With DD-PBE0 on HSE06 geometries, we obtain for Ti on Zr's site next to interstitial O in monoclinic ZrO2 [P21/c] (charge -1, spin 1/2, about C1 symmetry, nucleus: Zr with 8 O at 2.07 to 2.35 Å, 2.13 Å from the atom with the most spin) (remark: this charge is never the stable one; the isotropic part is numerically unsure by about 3 MHz; the isotropic part lacks core polarization) a ⁹¹Zr Fermi contact term A$_{iso}$ of 14.6 MHz.